[r2SCAN meta-GGA] CuPd₄Sn₂Sr (R3̄m, rhombohedral), Mössbauer signal from 119Sn nuclei: δ(Sn) relative to CaSnO₃ or SnO₂ = 1.62 mm/s, Sn quadrupole splitting = -0.73 mm/s, electric field gradient Vzz at Sn = 8.82 ×10²¹ V/m², EFG asymmetry parameter η at the Sn site = 0.00
[r2SCAN meta-GGA] La₅Sc₄Sn₄ (I4/m, tetragonal), Mössbauer signal from 119Sn nuclei: δ(Sn) relative to CaSnO₃ or SnO₂ = 1.81 mm/s, Sn quadrupole splitting = 0.34 mm/s, electric field gradient Vzz at Sn = -3.62 ×10²¹ V/m², EFG asymmetry parameter η at the Sn site = 0.96
[r2SCAN meta-GGA] Cu14AuSn (Amm2), 119Sn Mössbauer spectrum: δ(Sn) relative to CaSnO₃ or SnO₂ = 1.50 mm/s, Sn quadrupole splitting = 0.40 mm/s, electric field gradient Vzz at Sn = -4.28 ×10²¹ V/m², EFG asymmetry parameter η at the Sn site = 0.85
[r2SCAN meta-GGA] F₈Mn₂Sn (C2/m, monoclinic), Mössbauer signal from 119Sn nuclei: δ(Sn) relative to CaSnO₃ or SnO₂ = -0.28 mm/s, Sn quadrupole splitting = 0.41 mm/s, electric field gradient Vzz at Sn = -4.40 ×10²¹ V/m², EFG asymmetry parameter η at the Sn site = 0.93
[r2SCAN meta-GGA] AuPtSn₄ (P4/mmm, tetragonal), Mössbauer signal from 119Sn nuclei: δ(Sn) relative to CaSnO₃ or SnO₂ = 2.39 mm/s, Sn quadrupole splitting = -0.45 mm/s, electric field gradient Vzz at Sn = 4.91 ×10²¹ V/m², EFG asymmetry parameter η at the Sn site = 0.82
[r2SCAN meta-GGA] Au₁₅Ca₂Sn₂ (R3̄m, rhombohedral), Mössbauer signal from 119Sn nuclei: δ(Sn) relative to CaSnO₃ or SnO₂ = 2.39 mm/s, Sn quadrupole splitting = 1.23 mm/s, electric field gradient Vzz at Sn = -14.8 ×10²¹ V/m², EFG asymmetry parameter η at the Sn site = 0.00
[r2SCAN+rVV10] C₁₁H₁₁ClN₂Sn (P1̄, triclinic), Mössbauer signal from 119Sn nuclei: δ(Sn) relative to CaSnO₃ or SnO₂ = 3.04 mm/s, Sn quadrupole splitting = 2.48 mm/s, electric field gradient Vzz at Sn = -29.7 ×10²¹ V/m², EFG asymmetry parameter η at the Sn site = 0.19
[r2SCAN meta-GGA] Al₂IrPtSn₂Y₃ (Amm2, orthorhombic), Mössbauer signal from 119Sn nuclei: δ(Sn) relative to CaSnO₃ or SnO₂ = 1.80 mm/s, Sn quadrupole splitting = 1.23 mm/s, electric field gradient Vzz at Sn = -14.6 ×10²¹ V/m², EFG asymmetry parameter η at the Sn site = 0.27